crystal & space group & theory & result \\
\hline
AgBr$_4$Cl & P$\bar{1}$, no. 2 & r2SCAN+rVV10 & avg. Bader charge (Ag) 0.55 e; avg. Bader charge (Br) -0.08 e; avg. Bader charge (Cl) -0.25 e \\
Fr$_3$Rb$_2$AtO$_6$ & C2/m, no. 12 & r²SCAN & avg. Bader charge (Fr) 0.84 e; avg. Bader charge (Rb) 0.84 e; avg. Bader charge (At) 3.21 e; avg. Bader charge (O) -1.24 e \\
Ni3Pt & Cmcm & r²SCAN & avg. Bader charge (Ni) 0.19 e; avg. Bader charge (Pt) -0.57 e \\
LuAg(SO4)2 & P21/m & r²SCAN & avg. Bader charge (Ag) 0.79 e; avg. Bader charge (Lu) 2.34 e; avg. Bader charge (S) 4.10 e; avg. Bader charge (O) -1.42 e \\
Ba$_6$NiPtAu$_2$ & R3, no. 146 & r²SCAN & avg. Bader charge (Ba) 1.04 e; avg. Bader charge (Ni) -1.50 e; avg. Bader charge (Pt) -1.76 e; avg. Bader charge (Au) -1.48 e \\
Sr$_3$ThTe$_7$ & Imm2, no. 44 & r2SCAN+rVV10 & avg. Bader charge (Sr) 1.49 e; avg. Bader charge (Th) 2.03 e; avg. Bader charge (Te) -0.93 e \\
RbCuCl$_4$ & P2$_1$/c, no. 14 & r2SCAN+rVV10 & avg. Bader charge (Rb) 0.87 e; avg. Bader charge (Cu) 1.01 e; avg. Bader charge (Cl) -0.47 e \\
BaCa$_3$Ni & Pmn2$_1$, no. 31 & r2SCAN+rVV10 & avg. Bader charge (Ba) 0.69 e; avg. Bader charge (Ca) 0.72 e; avg. Bader charge (Ni) -2.84 e \\
In3Ga11 & Immm & r²SCAN & avg. Bader charge (In) 0.31 e; avg. Bader charge (Ga) -0.08 e \\
C$_{11}$H$_{16}$Cl$_2$HgN$_4$ & P$\bar{1}$, no. 2 & r2SCAN+rVV10 & avg. Bader charge (N) -0.83 e; avg. Bader charge (H) 0.06 e; avg. Bader charge (Hg) 0.94 e; avg. Bader charge (C) 0.23 e; avg. Bader charge (Cl) -0.57 e \\
K$_6$Cl$_5$F & C2/m, no. 12 & r2SCAN+rVV10 & avg. Bader charge (K) 0.85 e; avg. Bader charge (Cl) -0.84 e; avg. Bader charge (F) -0.89 e \\
Mg$_6$GaBi & Amm2, no. 38 & r²SCAN & avg. Bader charge (Mg) 1.13 e; avg. Bader charge (Ga) -2.32 e; avg. Bader charge (Bi) -2.34 e \\
Ba$_4$P$_3$ & Pbam, no. 55 & r2SCAN+rVV10 & avg. Bader charge (Ba) 1.27 e; avg. Bader charge (P) -1.69 e \\
Sr2Ag5In5 & Pmmm & r²SCAN & avg. Bader charge (Sr) 1.40 e; avg. Bader charge (Ag) -0.46 e; avg. Bader charge (In) -0.10 e \\
MgNb$_4$VO$_{12}$ & P1, no. 1 & r2SCAN+U & avg. Bader charge (Mg) 1.76 e; avg. Bader charge (Nb) 2.86 e; avg. Bader charge (V) 1.64 e; avg. Bader charge (O) -1.24 e \\
Ba$_{14}$Rh$_3$Au$_6$ & Cm, no. 8 & r²SCAN & avg. Bader charge (Ba) 1.03 e; avg. Bader charge (Rh) -1.76 e; avg. Bader charge (Au) -1.53 e \\
Ba2ScNpS6 & P21/c & r2SCAN+rVV10 & avg. Bader charge (Ba) 1.53 e; avg. Bader charge (Sc) 1.87 e; avg. Bader charge (Np) 2.04 e; avg. Bader charge (S) -1.16 e \\
PdTe2Se & P-1 & r2SCAN+rVV10 & avg. Bader charge (Pd) -0.18 e; avg. Bader charge (Te) 0.19 e; avg. Bader charge (Se) -0.20 e \\
Sc2PtAuGa4 & Amm2 & r²SCAN & avg. Bader charge (Sc) 1.59 e; avg. Bader charge (Pt) -1.70 e; avg. Bader charge (Au) -1.52 e; avg. Bader charge (Ga) 0.01 e \\
Sr$_2$AgSn$_3$ & Pmm2, no. 25 & r²SCAN & avg. Bader charge (Sr) 1.41 e; avg. Bader charge (Ag) -0.68 e; avg. Bader charge (Sn) -0.72 e \\
Ag$_2$InF$_6$ & P2$_1$/c, no. 14 & r²SCAN & avg. Bader charge (Ag) 1.07 e; avg. Bader charge (In) 2.17 e; avg. Bader charge (F) -0.72 e \\
WCrPt$_{14}$ & P4/mmm, no. 123 & r²SCAN & avg. Bader charge (W) 1.48 e; avg. Bader charge (Cr) 1.22 e; avg. Bader charge (Pt) -0.19 e \\
TbWC$_2$ & Pnma, no. 62 & r²SCAN & avg. Bader charge (Tb) 1.72 e; avg. Bader charge (W) 1.61 e; avg. Bader charge (C) -1.66 e \\
Hf$_3$CuN & Cmcm, no. 63 & r²SCAN & avg. Bader charge (Hf) 1.29 e; avg. Bader charge (Cu) -1.86 e; avg. Bader charge (N) -2.02 e \\
Mn$_4$Pt$_{15}$Sn & P4/mmm, no. 123 & r²SCAN & avg. Bader charge (Mn) 1.13 e; avg. Bader charge (Pt) -0.38 e; avg. Bader charge (Sn) 1.24 e \\
Ti$_2$WIn & P4/mmm, no. 123 & r²SCAN & avg. Bader charge (Ti) 1.14 e; avg. Bader charge (W) -1.42 e; avg. Bader charge (In) -0.85 e \\
Sc$_2$PtSi & P2$_1$/m, no. 11 & r²SCAN & avg. Bader charge (Sc) 1.63 e; avg. Bader charge (Pt) -2.10 e; avg. Bader charge (Si) -1.15 e \\
CaIrGe$_2$ & Immm, no. 71 & r²SCAN & avg. Bader charge (Ca) 1.40 e; avg. Bader charge (Ir) -1.26 e; avg. Bader charge (Ge) -0.07 e \\
La3PSe2 & C2/c & r2SCAN+rVV10 & avg. Bader charge (La) 1.60 e; avg. Bader charge (P) -1.89 e; avg. Bader charge (Se) -1.46 e \\
Hf$_3$Zn$_{11}$ & Immm, no. 71 & r²SCAN & avg. Bader charge (Hf) 1.51 e; avg. Bader charge (Zn) -0.41 e \\
La3InGa3 & C2/m & r²SCAN & avg. Bader charge (La) 1.24 e; avg. Bader charge (In) -0.51 e; avg. Bader charge (Ga) -1.07 e \\
GdY$_3$(PO$_4$)$_4$ & Cm, no. 8 & r²SCAN & avg. Bader charge (Gd) 2.28 e; avg. Bader charge (Y) 2.35 e; avg. Bader charge (P) 3.88 e; avg. Bader charge (O) -1.55 e \\